Computed values

PET-OMat-S (machine-learned potential) gives TiSi2 (Fm-3m) an energy relative to the Fddd structure of 679.5 meV/atom.